Cu3Ag3Sn2Sb2 [Pm] / optB88-vdW (remark: doubtful: it includes the strain energy of another functional's geometry) / enthalpy of mixing ΔH_mix from the P21/m end members Ag3SnSb and Cu3SnSb 9.199 meV atom⁻¹